DFT results

TASK predicts that In₂B₃P₄As (R3m) has a computed E_g (direct) of 0.283 eV. HSEsol gives Al₄S₄TeSe (Cm) ((100) in-plane biaxial strain of -4.5%) a computed band gap of 1.03 eV. MACE-MPA-0 (machine-learned potential) gives Cs₃BS₂O (Pm) (remark: doubtful: the cell and its end members may not have kept one structure) an E_mix (ref. Cs₃BO₃ and Cs₃BS₃, both P63/m) of 22.49 meV/atom. r2SCAN+rVV10 gives GeBi₂S₂Te₂ (R3m) a ΔH_f of -0.30 eV/atom. r2SCAN+D3(BJ)-ATM gives α-cristobalite GeO2 (P41212) (+3% biaxial strain in the (110) plane) a strain energy per atom of 3.573 meV/atom and a half-trace of the in-plane stress tensor (compression negative) of 1.310 GPa. HSE06 gives Cu3Au-type Pt₃Ti an electronic density of states near the Fermi level (within about 0.2 eV) of 0.199 states/eV per atom and a mean carrier speed at the Fermi energy of 3.803 10⁵ m/s. LDA gives CoNiAgIr (Pmm2) an electronic density of states near the Fermi level (within about 0.2 eV) of 1.468 states/eV per atom, a mean carrier speed at the Fermi energy of 1.940 10⁵ m/s, a spin polarisation of the electronic states near the Fermi level of -39.28 % and a largest single-site spin moment (m_max) of 1.567 μB. r2SCAN+D3(BJ) predicts that Pd₂W (Immm) ((001) in-plane biaxial strain of +3%) has an electronic density of states near the Fermi level (within about 0.2 eV) of 0.553 states/eV per atom, a mean carrier speed at the Fermi energy of 5.385 10⁵ m/s, a strain energy per atom of 40.34 meV/atom and a half-trace of the in-plane stress tensor (compression negative) of 14.01 GPa. HSE06 predicts that FeRh2Sb (I4/mmm) has an electronic density of states near the Fermi level (within about 0.2 eV) of 0.251 states/eV per atom, a spin polarisation of the electronic states near the Fermi level of -4.68 % and a largest single-site spin moment (m_max) of 3.360 μB. PBEsol gives ZnBa₂SeO₆ (Fm3̄m) a lowest zone-centre optic mode frequency (negative when imaginary) of 132.1 cm⁻¹. PBEsol gives SnZn₂SiSbAs₃ (P1) (remark: without LO-TO splitting) a highest phonon wavenumber at q = 0 (without LO–TO splitting) of 365 cm⁻¹. HSE06 predicts that chalcopyrite ZnGeP₂ has a computed band gap of 1.87 eV. Experiment gives ZnGeP2 (I-42d) a band gap of 2.2 eV (chalcopyrite, 0 K, direct). r2SCAN predicts that PtV₅ (C2/m) has a lowest zone-centre optic mode frequency (negative when imaginary) of 144.2 cm⁻¹. AM05 predicts that PtAg (Pm-3m) (remark: without LO-TO splitting) has a highest phonon wavenumber at q = 0 (without LO–TO splitting) of 184 cm⁻¹. r2SCAN predicts that Zn₂AuPtSr₂Si₄ (C222) has a volume per atom of 18.8 Å^3/atom. MS-PBEl gives ZnLiNO₄ (I4̄) an electron effective mass m* of 0.59 m₀. MACE-MPA-0 (machine-learned potential) gives CaTi2Ir2 (I4/mmm) (remark: without LO-TO splitting) a highest phonon wavenumber at q = 0 (without LO–TO splitting) of 254 cm⁻¹. r2SCAN+rVV10+SOC gives TiSe2 (R-3m) an electronic density of states near the Fermi level (within about 0.2 eV) of 0.227 states/eV per atom. r2SCAN+D3(BJ) predicts that GaInAu₂Te₄ (P1) has a volume per atom of 30.6 Å^3/atom. r2SCAN predicts that ErCsS₂ (R3̄m) (+2.4% biaxial (0001) strain at constant perpendicular cell length) has a largest single-site spin moment (m_max) of 2.786 μB. PET-MAD-S 1.6 (machine-learned potential) predicts that Ru₂MoNb₃ (Cmmm) ((001) in-plane biaxial strain of -1.5%) (remark: without LO-TO splitting) has a highest phonon wavenumber at q = 0 (without LO–TO splitting) of 239 cm⁻¹. HSE06 predicts that Sn₂CaS₃ (I4/mmm) (+1.5% strain applied along the [100] axis) has a volume per atom of 24.5 Å^3/atom. r2SCAN gives NbLaS₄ (C2/c) a ΔH_f of -1.64 eV/atom. PET-OMat-S+D3(BJ) (machine-learned potential) predicts that BaTa2O6 (Pbam) has a G_VRH of 67.39 GPa, a VRH Young's modulus of 172.2 GPa, a Poisson's ratio (Voigt–Reuss–Hill average) of 0.278, a longitudinal sound speed in the polycrystalline material of 5.291 km s⁻¹, a polycrystalline transverse sound velocity of 2.936 km s⁻¹ and a Debye temperature from elastic wave velocities of 403.5 K. HSE06 gives SnCaAs₂O₈ (C2/m) a computed band gap of 4.35 eV. PBEsol predicts that BaNbBiO6 (P312) has an ε_s of 19.7. PBEsol predicts that ZnCuPt₂ (Pmmm) has a room-temperature resistivity of 4.0 μΩ cm. PET-OMat-S (machine-learned potential) gives In₅N₃Sb₂ (R3̄m) (keeping the In₅N₃As₂ lattice) (remark: without LO-TO splitting) a highest phonon wavenumber at q = 0 (without LO–TO splitting) of 426 cm⁻¹. RS-DDH predicts that CuSiO₃ (Pmma) (remark: not the ground state) has a largest single-site spin moment (m_max) of 0.779 μB. ωB97X gives SrBa₃O₄ (Pm3̄m) ([110]–[001] shear strain: +3%) a computed band gap of 8.37 eV. B3LYP gives NiAs-type BaO (-1.2% strain applied along the [11̄00] axis) a computed E_g (direct) of 4.259 eV, a strain energy per atom of 0.749 meV/atom and a uniaxial stress σ (positive in tension) of -0.940 GPa. Measurements on unstrained BaO (NaCl type, Fm-3m) find a smallest direct gap of 3.98 eV (single crystal, 2 K, direct gap at X point). PET-OMat-S (machine-learned potential) gives MoTaSi₃C₅ (R3m) (remark: without LO-TO splitting) a highest phonon wavenumber at q = 0 (without LO–TO splitting) of 775 cm⁻¹.